DFT results

[PBEsol] CaH2O2, 2D form: ionization energy = 4.9 eV
[r2SCAN] BN, 2D form, +1.5% biaxial strain in its plane: ionization energy = 6.1 eV
[HSEsol] CuI, 2D form, -3% uniaxial strain in its plane, at right angles to a shortest lattice vector: ionization energy = 5.7 eV
[PBEsol] InBCO, 2D form (remark: doubtful): ionization energy = 7.3 eV
[PBEsol] TiSSe, 2D form (remark: doubtful): ionization energy = 6.1 eV
[PW91] GaS, sheet, -0.8% uniaxial strain along a shortest lattice vector: ionization energy = 6.3 eV
[LAK] In5SbSe9, sheet, on the lattice of Bi5SbSe9: ionization energy = 5.9 eV
[PBEsol] MoS2, 2D form, +2% biaxial strain in its plane: ionization energy = 5.9 eV
[HSE03] PtZrTiS6, sheet, on the lattice of HfZrTiS6: ionization energy = 6.8 eV
[PBE] SnO, 2D form: ionization energy = 5.2 eV
[HSE06@PBE] MoSTe, 2D form (remark: doubtful): ionization energy = 6.0 eV
[r2SCAN] Tl2O, 2D form, -3% biaxial strain in its plane: ionization energy = 5.0 eV
[r2SCAN] ZrSSe, sheet: ionization energy = 6.2 eV
[r2SCAN] HfZrS4, 2D form, -1.5% biaxial strain in its plane: ionization energy = 6.6 eV
[r2SCAN] CdMnCl4, 2D form, +1.2% biaxial strain in its plane: ionization energy = 6.9 eV
[HSE06@PBE] Sb2Se2Te, 2D form, +2.25% uniaxial strain in its plane, at right angles to a shortest lattice vector: ionization energy = 5.7 eV
[HSE06] InSe, 2D form, +2% biaxial strain in its plane (remark: doubtful: the step to a band edge, which was taken from another method's bands, may not hold here): ionization energy = 6.3 eV
[PBEsol] SnSe2, 2D form, +3% biaxial strain in its plane: ionization energy = 6.2 eV
[HSE06] Mg2SnSe6Te, 2D form: ionization energy = 6.0 eV
[PBEsol] WMoSe4, 2D form: ionization energy = 5.3 eV
[PBE] WMoS4, 2D form, +1.5% uniaxial strain along a shortest lattice vector: ionization energy = 5.8 eV
[PBE] Bi3GaSe3Te3, sheet (remark: doubtful): ionization energy = 5.5 eV
[LDA] SnGeSSe, 2D form (remark: doubtful): ionization energy = 4.8 eV
[PBEsol] Sb2Te3, 2D form, +1.6% uniaxial strain along a shortest lattice vector: ionization energy = 5.0 eV
[PBE] Tl2ClI, 2D form, +1.5% biaxial strain in its plane (remark: doubtful): ionization energy = 5.2 eV
[PBE] GeTe, sheet: ionization energy = 4.2 eV
[BLYP] Hf3SnSSe7, 2D form: ionization energy = 5.5 eV
[LDA] GaSe, 2D form, +1% biaxial strain in its plane: ionization energy = 6.0 eV
[PBEsol] SnSSe, sheet (remark: doubtful): ionization energy = 6.3 eV
[PW91] InSbSeTe2, 2D form: ionization energy = 5.1 eV
[HSE06] GeSb2STe3, sheet, +0.8% uniaxial strain along a shortest lattice vector (remark: doubtful): ionization energy = 4.6 eV
[RPBE] MoSe2, 2D form: ionization energy = 5.2 eV